Calculated properties

Crystal; Symmetry; System; Method; Remark; Result
a-HfO2/a-SiO2 stack; -; "O atom (bonded to 1 H at 0.98 Å, 1 Si at 1.66 Å and 1 Hf at 2.35 Å; bonded to the added H; 0.7 Å into the amorphous SiO2 from the interface) at interstitial H (charge +1; 0.9 Å into the amorphous SiO2 from the interface) in a stack"; PBEsol ΔSCF on HSE06 geometries; "atoms' shifts narrowly missed their lab check; one small model of the interface; includes this model's interface dipole"; "O 1s binding energy shift relative to the average inside the defect-free amorphous HfO2 2.86 eV; O 1s binding energy shift due to initial-state effects, relative to the line averaged over the interior of the amorphous HfO2 before the defect is introduced 1.48 eV; final-state shift ΔEFS(O 1s) vs. the mean line inside a-HfO2 without the defect 1.38 eV"
α-phase AlF3(11-20); -; ligand transfer F* + Hacac → acac* + HF, which hands acac to a top Al atom (originally bonded to 5 F), surface unit cell of 1.39 nm²; r²SCAN+rVV10; the product has a lower form; ΔZPE of reaction (separated reactants → separated products) -0.09 eV
addition reaction MoOCl4 + HF → Mo(OH)Cl4F in the gas phase; -; -; transition-state theory with Eckart tunneling on CCSD(T)//ωB97X-D3(BJ); "not checked against measurements; may be far slower at low pressure; its basis overbinds saddles with such heavy atoms, so the barrier is probably too low"; "log10 k_HPL at 100 °C (k in cm³/molecule/s) -30.4; log10 k_HPL at 200 °C (k in cm³/molecule/s) -26.8; log10 k_HPL at 300 °C (k in cm³/molecule/s) -24.4; log10 k_HPL at 400 °C (k in cm³/molecule/s) -22.7"
S-substituted tetragonal Hf0.5Zr0.5O2 (P42/nmc) with S on 1.56% of the anion sites; -; σ = 0, single SQS configuration, Hf16Zr16O63S; r²SCAN+rVV10; not checked against measurements; "Hill bulk modulus, BH 185 GPa; Hill shear modulus, GH 47 GPa"
amorphous HfO2 with a surface OH density of 6.7 nm⁻²; -; reaction O-H* + TiCl4 → O-TiCl3* + HCl (first ligand exchange), 1.19 nm² surface cell; r²SCAN+rVV10; one patch of a glass that a learned potential made; "zero-point correction to the adsorption energy of the unreacted molecule 0.03 eV; ΔZPE (separated reactants → separated products) -0.12 eV"
Ru_i in amorphous SrTiO3; -; q = +4, midgap Fermi level, mean over the most stable site in each supercell; HSE06 on r²SCAN geometries; "not checked against measurements; a learned potential made the glass"; dissolution energy with respect to a free Ru atom -3.19 eV
zinc-blende SiGe; F-43m; interstitial vanadium (V, which isn't a vacancy), an ordered alloy, charge 0, spin 1/2, about C3v symmetry, nucleus: Si with 4 Ge at 2.39 to 2.40 Å, 4.6 Å from the atom with the most spin, mean of 6 alike; DFT-HSE06; "the ground state is unsure; the isotropic part lacks core polarization"; "²⁹Si A-tensor principal component of least magnitude 14.0 MHz; ²⁹Si hyperfine parameter A2 (principal values ordered by magnitude) 14.6 MHz; ²⁹Si A-tensor eigenvalue of greatest magnitude 15.3 MHz"
ClF3 on the (101) surface of α-cristobalite SiO2 carrying 4.9 F atoms per nm²; -; intact molecule, surface coverage 0.61 nm^-2; r²SCAN+rVV10; -; "surface deformation energy 0.02 eV; energy cost of distorting the adsorbate from its free geometry to its adsorbed geometry 0.01 eV; adsorbate-surface interaction energy relative to the deformed fragments -0.39 eV; adsorption energy contribution from nonlocal vdW correlation -0.18 eV; ΔE_ZPE on adsorption 0.02 eV; harmonic wavenumber of the highest-frequency adsorbate mode 745 1/cm"